Simulation summary

compound  system  theory  remark  kinetic energy of the departing fragment along the normal (at 456.04 fs) [eV]
m-HfO₂(-111) surface, modified from bare by replacing O with 2 Cl (3.1 nm⁻²)  recoil ejection of Hf from the surface, kick along the outward normal to the Hf atom, which has 5 Hf-O and 1 Hf-Cl bonds to the surface and lies 2.63 Å below the highest atom, 1.31 nm² cell at 0 K, one trajectory after a recoil of 22.56 eV, the departing fragment being the kicked atoms with any ligands that hung on them, less any that have broken away  r²SCAN molecular dynamics  may be off, as the trajectory didn't conserve energy well  0.56